r2SCAN+rVV10 predicts that a gain peak (mostly the antisymmetric deformation of CH3 bonded to O) in the infrared difference spectrum (after less before, reacting groups only, field normal to the surface, 20 cm-1 line width) of the step Si-H* + Hf(OMe)4 → Si-Hf(OMe)3* + MeOH on Si(100)-(2×1)-H phase with all dimers doubly occupied as H–Si–Si–H (1.2 nm² cell) (remark: not checked against measurements; the product may have lower forms) has an infrared intensity per cell of a single line as high as the gain peak of 12 km/mol.